Computed values

With r2SCAN+rVV10, we obtain for a single Mo adatom at an A step (with a square microfacet) of Ag(111) (remark: this method missed its lab check on metal adatoms; one such structure, met by chance) an adsorption energy from the free atom, once it has entered or rearranged the surface of -2.876 eV.